Compound; Symmetry; Case; Method; Result
(10-14) Ni2Be3Si surface; R3m; spin-restricted; r2SCAN; surface energy 2.1 J/m²
CrHfSbO6; P42nm; -; r2SCAN+U; energy of formation -2.6 eV per atom